1. BaSr3Co4O12 [P1]: r²SCAN+U gap slope with pressure -17.9 meV/GPa, calculated gap slope with log volume 1.55 eV, calculated least direct gap slope with log volume 1.53 eV, log moment slope with log volume 0.62, hydrostatic bulk modulus 86.8 GPa
2. NH4SbF6 [C2/c]: r²SCAN+rVV10 calculated least direct gap 6.15 eV, calculated band gap with spin-orbit coupling 6.13 eV
3. YScAg2Ge2 [P3m1]: r2SCAN reflectance (450 nm) 51 %, reflectance (550 nm) 56 %, reflectance (633 nm) 57 %, reflectance (650 nm) 57 %
4. Na3Sr3AlP4 [P6_3mc, hexagonal]: r²SCAN+rVV10 formation energy -1.01 eV/atom
5. BaFe4P12 [Im-3, cubic]: r2SCAN volume 14.4 Å³/atom
6. ordered Rb1.5Li0.5PuS3 [C2/m, monoclinic]: r²SCAN+rVV10 net magnetic moment 0.67 μB/atom
7. Hf3Au [Pm-3n, cubic]: r2SCAN electrons per atom (filled shells, Hf 5d) 3.1, band centre from the Fermi level (filled shells, Hf 5d) -1.57 eV, electrons per atom (filled shells, Au 5d) 9.4, band centre from the Fermi level (filled shells, Au 5d) -5.32 eV
8. Au2P2Se6 [C2/m, monoclinic]: r²SCAN+rVV10 electrons per atom (filled shells, Au 5d) 9.5, band centre from the Fermi level (filled shells, Au 5d) -4.19 eV, electrons per atom (filled shells, P 3p) 3.1, electrons per atom (filled shells, Se 4p) 4.4, band centre from the Fermi level (filled shells, Se 4p) -3.48 eV